## CN adsorbed on α-cristobalite SiO2(101) with 4.9 single silanols per nm², coverage 0.61 per nm², intact
r2SCAN+rVV10 results
remark: at best metastable, as a reacted form is lower in r2SCAN+rVV10
shortest bond from adsorbate C to surface O: 2.13 Å
O-H(surf)···N hydrogen bond length (shortest, H···N): 1.77 Å
largest Δr(C–N) upon adsorption: -0.003 Å

## acetylacetone (enol) adsorbed on Ir(111), with a quarter layer of O in fcc hollows (2×2), non-dissociative adsorption, θ = 0.98 nm⁻²
vdW-DF2 results
remark: a bond of the surface opens
shortest bond from adsorbate C to surface O: 1.36 Å